DFT results

| Compound | Symmetry | System | Functional | Remark | Result |
|---|---|---|---|---|---|
| beta-trisilicon tetranitride | P6_3/m | Vac(N)–C(Si) complex, N site surrounded by 3 Si atoms averaging 1.73 Å away, m_tot(q = +2) = 1 μB, m_tot(q = +1) = 0 μB | HSE06 | one charge is never the lowest (negative U); from an extrapolated curve; such barriers missed their lab check, and real ones can be far lower | Marcus barrier for conduction-band electron capture by the +2 charge state 2.43 eV; Marcus barrier for valence-band hole capture by the +1 charge state 0.22 eV |
| 4H-SiC | P63mc | Mg on Si's site next to interstitial F, on the quasi-cubic site of Si, net spin 1 μB at charge 0 and 0 μB at charge -1 | r2SCAN | one vibration describes it poorly; such barriers missed their lab check, and real ones can be far lower | Marcus barrier for conduction-band electron capture by the 0 charge state 1.38 eV |
| rutile (titania) | - | Pt(Ti), M_tot = 0 μ_B at q = 0, M_tot = 1 μ_B at q = -1 | HSE06 | depends on the cell's size; the host also self-traps holes; from an extrapolated curve; such barriers missed their lab check, and real ones can be far lower | Marcus barrier for valence-band hole capture by the -1 charge state 1.67 eV |
| diamond-cubic Ge | Fd-3m | As on Ge's site next to a vacancy of Ge, net spin 0 μB at charge -1 and 1 μB at charge -2 | DD-r2SCAN | the spin is unsure; depends on the cell's size; such barriers missed their lab check, and real ones can be far lower | Marcus barrier for conduction-band electron capture by the -1 charge state 0.83 eV |
| wurtzite aluminium nitride | - | Sb(N), M_tot = 1 μ_B at q = +1, M_tot = 0 μ_B at q = 0 | HISS | the carrier changes its orbital on the way; such barriers missed their lab check, and real ones can be far lower | Marcus barrier for valence-band hole capture by the 0 charge state 0.74 eV |
| quartz (silicon dioxide) | P3_221 | Vac(O)–C(Si) complex, total magnetic moment 0 μB for q = +2 and 1 μB for q = +1, metastable configuration at q = +2 | HSE06 | one charge is never the lowest (negative U); other motions may carry the capture; the carrier changes its orbital on the way; one vibration describes it poorly; such barriers missed their lab check, and real ones can be far lower | Marcus barrier for conduction-band electron capture by the +2 charge state 0.46 eV |
| diamond cubic elemental silicon | - | Pt(Si)–As(Si) complex, M_tot = 0 μ_B at q = +1, M_tot = 1 μ_B at q = 0 | DD-r2SCAN | the carrier changes its orbital on the way; such barriers missed their lab check, and real ones can be far lower | Marcus barrier for conduction-band electron capture by the +1 charge state 0.46 eV; Marcus barrier for valence-band hole capture by the 0 charge state 0.42 eV |
| zinc-blende GaP | F-43m | Re on Ga's site, net spin 1 μB at charge +1 and 0 μB at charge 0 | DD-r2SCAN | such barriers missed their lab check, and real ones can be far lower | Marcus barrier for valence-band hole capture by the 0 charge state 0.30 eV |
| rhombohedral LaAlO3 | R-3c | Mn on Al's site, net spin 3 μB at charge +1 and 4 μB at charge 0 | HISS | a lower electronic state was found; the carrier changes its orbital on the way; such barriers missed their lab check, and real ones can be far lower | Marcus barrier for conduction-band electron capture by the +1 charge state 0.63 eV; height of the crossing point above the initial-state minimum in the configuration coordinate diagram, hole capture at q = 0 0.36 eV; Marcus barrier for valence-band hole capture by the 0 charge state 0.26 eV |
| magnesia | Fm-3m | N(O), M_tot = 0 μ_B at q = +3, M_tot = 1 μ_B at q = +2 | DD-r2SCAN | it has rearranged away from the named sites; a lower electronic state was found; one charge is never the lowest (negative U); the carrier changes its orbital on the way; one vibration describes it poorly; such barriers missed their lab check, and real ones can be far lower | Marcus barrier for conduction-band electron capture by the +3 charge state 0.87 eV; height of the crossing point above the initial-state minimum in the configuration coordinate diagram, hole capture at q = +2 0.50 eV; Marcus barrier for valence-band hole capture by the +2 charge state 0.40 eV |
| cubic zinc telluride | - | H(i), M_tot = 1 μ_B at q = 0, M_tot = 0 μ_B at q = -1 | HSE06 | one charge is never the lowest (negative U); one vibration describes it poorly; from an extrapolated curve; such barriers missed their lab check, and real ones can be far lower | Marcus barrier for conduction-band electron capture by the 0 charge state 0.01 eV; height of the crossing point above the initial-state minimum in the configuration coordinate diagram, hole capture at q = -1 0.09 eV; Marcus barrier for valence-band hole capture by the -1 charge state 0.09 eV |
| diamond (carbon) | - | H(i)–As(C) complex, total magnetic moment 1 μB for q = +1 and 0 μB for q = 0, metastable configuration at q = +1 | HSE06 | the pair isn't bound at some charges; such barriers missed their lab check, and real ones can be far lower | Marcus barrier for valence-band hole capture by the 0 charge state 1.34 eV |
| zinc-blende gallium(III) arsenide | - | As(i), total magnetic moment 0 μB for q = +1 and 1 μB for q = 0, metastable configuration at q = 0 | r2SCAN | one vibration describes it poorly; from an extrapolated curve; such barriers missed their lab check, and real ones can be far lower | Marcus barrier for conduction-band electron capture by the +1 charge state 0.09 eV; Marcus barrier for valence-band hole capture by the 0 charge state 0.01 eV |
| indium gallium zinc oxide | P2/m | W(In)–Sn(In) complex, ordered cations, on the In site with 6 O neighbours (mean 2.19 Å) and the In site with 6 O neighbours (mean 2.19 Å), spin 1 μB at q = +3 and 2 μB at q = +2, metastable configuration at q = +2 | HISS | the pair isn't bound at some charges; the carrier changes its orbital on the way; such barriers missed their lab check, and real ones can be far lower | Marcus barrier for conduction-band electron capture by the +3 charge state 0.00 eV; Marcus barrier for valence-band hole capture by the +2 charge state 0.62 eV |
| monoclinic HfO2 | P21/c | vacancy of O next to interstitial H, on the O site with 4 Hf neighbours at a mean 2.20 Å, net spin 0 μB at charge -1 and 1 μB at charge -2 | HSE06 | from an extrapolated curve; such barriers missed their lab check, and real ones can be far lower | Marcus barrier for conduction-band electron capture by the -1 charge state 0.07 eV |
| rutile SnO2 | P42/mnm | C on O's site, net spin 0 μB at charge +6 and 1 μB at charge +5 | r2SCAN | it has rearranged away from the named sites; the same atoms are lower as another defect; one charge is never the lowest (negative U); an unsure charge correction; from an extrapolated curve; such barriers missed their lab check, and real ones can be far lower | Marcus barrier for conduction-band electron capture by the +6 charge state 0.20 eV; Marcus barrier for valence-band hole capture by the +5 charge state 0.04 eV |
| beta-Ga2O3 | C2/m | C on O's site next to a vacancy of O, on the O site with 3 Ga neighbours at a mean 1.91 Å and the O site with 4 Ga neighbours at a mean 2.01 Å, net spin 0 μB at charge 0 and 1 μB at charge -1 | r2SCAN | one charge is never the lowest (negative U); one vibration describes it poorly; the host also self-traps holes; from an extrapolated curve; such barriers missed their lab check, and real ones can be far lower | Marcus barrier for valence-band hole capture by the -1 charge state 0.05 eV |
| wurtzite zinc(II) oxide | - | Vac(Zn)–In(Zn) complex, M_tot = 2 μ_B at q = +1, M_tot = 1 μ_B at q = 0 | r2SCAN | one charge would lose its carrier to a band; depends on the cell's size; such barriers missed their lab check, and real ones can be far lower | Marcus barrier for conduction-band electron capture by the +1 charge state 1.45 eV; height of the crossing point above the initial-state minimum in the configuration coordinate diagram, hole capture at q = 0 0.14 eV; Marcus barrier for valence-band hole capture by the 0 charge state 0.14 eV |
| monoclinic zirconium oxide | P2_1/c | Ir(Zr), M_tot = 2 μ_B at q = +1, M_tot = 1 μ_B at q = 0 | DD-r2SCAN | the spin is unsure; the host also self-traps holes; such barriers missed their lab check, and real ones can be far lower | Marcus barrier for valence-band hole capture by the 0 charge state 0.41 eV |
| cubic cadmium(II) telluride | - | Ru(Cd), M_tot = 0 μ_B at q = +2, M_tot = 1 μ_B at q = +1 | r2SCAN | such barriers missed their lab check, and real ones can be far lower | Marcus barrier for conduction-band electron capture by the +2 charge state 0.74 eV; height of the crossing point above the initial-state minimum in the configuration coordinate diagram, hole capture at q = +1 0.01 eV; Marcus barrier for valence-band hole capture by the +1 charge state 0.01 eV |
| disilicon dinitride oxide | Cmc2_1 | N(O), M_tot = 1 μ_B at q = 0, M_tot = 0 μ_B at q = -1 | r2SCAN | such barriers missed their lab check, and real ones can be far lower | Marcus barrier for valence-band hole capture by the -1 charge state 0.06 eV |
| cubic boron monoarsenide | - | Mn(B), M_tot = 3 μ_B at q = +1, M_tot = 4 μ_B at q = 0 | DD-r2SCAN | may be a broken-symmetry spin state; such barriers missed their lab check, and real ones can be far lower | Marcus barrier for valence-band hole capture by the 0 charge state 0.00 eV |
| alpha-aluminium oxide | R-3c | H(i)–Zn(Al) complex, total magnetic moment 0 μB for q = 0 and 1 μB for q = -1, metastable configuration at q = 0 | r2SCAN | one charge is never the lowest (negative U); other motions may carry the capture; one vibration describes it poorly; from an extrapolated curve; such barriers missed their lab check, and real ones can be far lower | Marcus barrier for valence-band hole capture by the -1 charge state 0.22 eV |
| wurtzite GaN | P63mc | Al on Ga's site next to Be on Ga's site, net spin 1 μB at charge 0 and 0 μB at charge -1 | r2SCAN | one charge would lose its carrier to a band; from an extrapolated curve; such barriers missed their lab check, and real ones can be far lower | Marcus barrier for conduction-band electron capture by the 0 charge state 0.89 eV; height of the crossing point above the initial-state minimum in the configuration coordinate diagram, hole capture at q = -1 0.19 eV; Marcus barrier for valence-band hole capture by the -1 charge state 0.21 eV |
| cubic scandium(III) oxide | - | N(O), total magnetic moment 1 μB for q = +4 and 2 μB for q = +3, metastable configuration at q = +4 | DD-r2SCAN | may be a broken-symmetry spin state; one charge is never the lowest (negative U); an unsure charge correction; the carrier changes its orbital on the way; such barriers missed their lab check, and real ones can be far lower | Marcus barrier for valence-band hole capture by the +3 charge state 0.10 eV |
| bixbyite indium sesquioxide | Ia-3 | Zn(In), In site surrounded by 6 O atoms averaging 2.19 Å away, m_tot(q = +1) = 2 μB, m_tot(q = 0) = 1 μB | DD-r2SCAN | the same atoms are lower as another defect; such barriers missed their lab check, and real ones can be far lower | Marcus barrier for conduction-band electron capture by the +1 charge state 0.45 eV |
| 2H-molybdenum(IV) sulfide | - | Re(Mo), M_tot = 0 μ_B at q = +1, M_tot = 1 μ_B at q = 0 | HISS | the carrier changes its orbital on the way; such barriers missed their lab check, and real ones can be far lower | Marcus barrier for conduction-band electron capture by the +1 charge state 0.04 eV; height of the crossing point above the initial-state minimum in the configuration coordinate diagram, hole capture at q = 0 0.37 eV; Marcus barrier for valence-band hole capture by the 0 charge state 0.48 eV |
| cubic Y2O3 | Ia-3 | Bi on Y's site, on the Y site with 6 O neighbours at a mean 2.28 Å, net spin 0 μB at charge -2 and 1 μB at charge -3, in a metastable form at charge -3 | HISS | one charge is never the lowest (negative U); from an extrapolated curve; such barriers missed their lab check, and real ones can be far lower | Marcus barrier for conduction-band electron capture by the -2 charge state 0.35 eV |